When a sheet of Pt4Te5S3 is calculated with rSCAN (remark: doubtful), the electron affinity is 4.26 eV.